1. a-In–Ga–Zn–O with cation ratio In:Ga:Zn = 1:2:1, O atom (neighbours Zn at 1.97 Å (which has 5 O), In at 2.06 Å (5 O), In at 2.12 Å (6 O)), defect-free quenched configuration #7, spectral broadening 1 eV, measured ZnO peak used as the energy calibration standard: r2SCAN with half a core hole (remark: such values missed their lab check; a learned potential made the glass) rising-edge energy at 0.25 Mb in the O K-edge absorption spectrum 531.00 eV, E_centroid (O K-edge XAS, 528–548 eV) 538.40 eV, location of the 1st of 4 maxima in the O K-edge absorption cross-section 532.9 eV, O K-edge absorption peak energy (2nd of 4 peaks) 535.9 eV, photon energy at the 3rd of 4 O K-edge absorption maxima 539.8 eV, O K-edge NEXAFS peak position (4th of 4) 545.0 eV